Calculated properties

## MoV$_{4}$SSe$_{9}$ (#160), neutral vanadium monovacancy (site 4 of 4), 45-atom supercell, referenced to the pure elements
PET-OMat-S (machine-learned potential) results
remark: doubtful: it includes the strain energy of another functional's geometry
formation enthalpy: 3.89 eV

## La$_{2}$Cu$_{4}$Ga$_{3}$Sn (#115), neutral copper on the gallium site (5-fold site), 30-atom supercell, referenced to the pure elements
r2SCAN+SOC results
remark: doubtful: it includes the strain energy of another functional's geometry
formation enthalpy: 1.30 eV